{"compound": "H-terminated Ge(100)-(2×1), one H per dimer atom, with 0.8 HCl per nm² adsorbed", "system": "simulation cell with a 1.28 nm² cross-section parallel to the surface", "method": "r2SCAN+rVV10", "remark": "a rebuilt layer, which a real surface needn't reach; from a provisional projection", "average ICOHP of the H-Ge bonds for added H coordinated to 1 Ge [eV]": -5.95, "ICOBI_avg (H–Ge) for added H with 1 H–Ge bonds": 0.94}